Within DFT-r2SCAN, Nd3Pt7Sb4 (C2/m) is found to have a reflectivity for light of wavelength 450 nm of 50 %, a reflectivity for light of wavelength 550 nm of 49 %, a reflectivity for light of wavelength 633 nm of 50 % and a reflectivity for light of wavelength 650 nm of 50 %. CoNi9Sb2 (P4/mmm) was studied in DFT-r2SCAN, where its intraband plasma frequency equals 2.27 eV, its Fermi-surface rms average of v_F equals 1.57 ×10⁵ m/s, its ρ_0λ product equals 21.1 ×10⁻¹⁶ Ω m², its minimum plasma frequency equals 2.01 eV, its ω_p,max equals 2.39 eV and its resistivity scaling figure of merit ρλ for the best axis equals 19.6 ×10⁻¹⁶ Ω m². AsSc4Se2Sn (P2/m, no. 10) was studied in DFT-r2SCAN, where its zz component of the Sn electric-field-gradient tensor in its principal axis system equals 3.63 ×10²¹ V/m², its quadrupole asymmetry parameter for tin equals 0.15, its zz component of the As electric-field-gradient tensor in its principal axis system equals 0.77 ×10²¹ V/m², its quadrupole asymmetry parameter for arsenic equals 0.39, its magnitude of C_Q(As) equals 5.76 MHz and its highest zero-field quadrupole resonance frequency of the As nuclei equals 2.95 MHz. Within DFT-r2SCAN, Au2Mg3Pb (P4/mmm, no. 123) is found to have a minimum Mg–Au interatomic distance of 2.83 Å and a shortest Pb–Pb bond length of 3.31 Å. O6SrTeV (P-31c, no. 163) was studied in r2SCAN shifted to the HSE06 gap, where its direct absorption edge (α = 1 μm⁻¹) equals 3.06 eV, its theoretical blueshift of the absorption onset from the bandgap equals 0.01 eV, its direct absorption edge (α = 10 μm⁻¹) equals 4.51 eV, its direct absorption coefficient at 589 nm equals 0.00 per μm and its ideal PCE at 0.5 μm absorber thickness (direct transitions only) equals 3.3 %. Cs2LiAlAs2 (Ibam) was studied in r2SCAN+rVV10, where its energy above the convex hull equals 0.0 meV atom⁻¹, its E_coh equals 2.98 eV per atom and its volumetric mass density equals 4.37 g/cm³. Within DFT-r2SCAN, Ag3AlBa4 (Pmm2, no. 25) is found to have a reflectivity for light of wavelength 450 nm of 38 %, a reflectivity for light of wavelength 550 nm of 49 %, a reflectivity for light of wavelength 633 nm of 58 % and a reflectivity for light of wavelength 650 nm of 60 %. La2O5RaZn (I4/mcm, no. 140) was studied in DFT-r2SCAN, where its average Bader charge of Ra equals 1.59 e, its average Bader charge of La equals 2.08 e, its average Bader charge of Zn equals 1.19 e and its average Bader charge of O equals -1.39 e. CaCl3F12 (R3c, no. 161) was studied in DFT-r2SCAN, where its intraband plasma frequency equals 0.22 eV, its Fermi-surface rms average of v_F equals 0.19 ×10⁵ m/s, its ρ_0λ product equals 204 ×10⁻¹⁶ Ω m², its minimum plasma frequency equals 0.20 eV, its ω_p,max equals 0.24 eV and its resistivity scaling figure of merit ρλ for the best axis equals 164 ×10⁻¹⁶ Ω m². Within r2SCAN shifted to the HSE06 gap, AgNaO8Tc2 (P-3m1, no. 164) is found to have a n_∞ of 2.05, an optical dielectric constant of 4.19, a real refractive index (589 nm) of 2.15, a birefringence Δn at long wavelengths of 0.048, a birefringence at a wavelength of 589 nm of 0.070 and a constringence of 13. Within DFT-r2SCAN, InN2Sr2 (Cmce, no. 64) is found to have a DOS at E_F of 0.38 per eV per atom. Within DFT-r2SCAN, Co2DySi2 (I4/mmm, no. 139) is found to have a stiffness coefficient c11 of 289 GPa, a stiffness coefficient c12 of 104 GPa, a stiffness coefficient c13 of 102 GPa, a stiffness coefficient c33 of 254 GPa, a stiffness coefficient c44 of 125 GPa and a stiffness coefficient c66 of 134 GPa. BaUON2 (P4/mmm) was studied in DFT-r2SCAN, where its n-type DOS effective mass equals 15 m_0, its effective density of states in the conduction band at room temperature equals 1.5e+21 per cm³, its energy of the next conduction band above the lowest one equals 0.15 eV, its effective mass of holes equals 0.37 m_0, its effective hole mass for density of states calculations equals 0.96 m_0 and its N_v at room temperature equals 2.3e+19 per cm³. O8Pa3Pu (Pm-3m, no. 221) was studied in r2SCAN+U, where its formation energy per atom equals -3.96 eV per atom. Ga2RuY (P21/m, no. 11) was studied in DFT-r2SCAN, where its stiffness coefficient c46 equals 9.9 GPa. Within r2SCAN+U, SrMn2(PO4)2 (R-3) is found to have a theoretical minimum direct band gap of 4.82 eV. Al2Au4Sn (R-3m, no. 166) was studied in DFT-r2SCAN, where its ε_2^inter(3 eV) equals 7.0 and its ε_2^inter(5 eV) equals 3.4. Within DFT-r2SCAN, AlB2Fe5Hf2 (P4/mbm, no. 127) is found to have a formation energy per atom of -0.31 eV per atom. C6H7BrClN (Pca21, no. 29) was studied in r2SCAN+rVV10, where its energy above the convex hull equals 165 meV atom⁻¹, its E_coh equals 4.57 eV per atom and its volumetric mass density equals 1.89 g/cm³. Within DFT-HSE06, CuEuFSe (P4/nmm, no. 129) is found to have a theoretical minimum direct band gap of 2.03 eV. Y3HfSb4 (P2/c) was studied in r2SCAN+rVV10, where its average Bader charge of Y equals 1.70 e, its average Bader charge of Hf equals 1.63 e and its average Bader charge of Sb equals -1.68 e. Within r2SCAN+U, BiMnVO5 (P-1) is found to have a hole mass 40° off the ab-plane normal of 14 m_0 and an effective hole mass along a direction tilted 10° from the normal to the b–c plane of 26 m_0. Within DFT-r2SCAN, Al4Ni5Sc (P4/mmm, no. 123) is found to have a stiffness coefficient c11 of 192 GPa, a stiffness coefficient c12 of 139 GPa, a stiffness coefficient c13 of 140 GPa, a stiffness coefficient c33 of 222 GPa, a stiffness coefficient c44 of 104 GPa and a stiffness coefficient c66 of 115 GPa. Within DFT-HSE06, ZrF4·3H2O (P21/c, no. 14) is found to have a theoretical minimum direct band gap of 7.41 eV and a theoretical E_gap with SO coupling of 7.41 eV.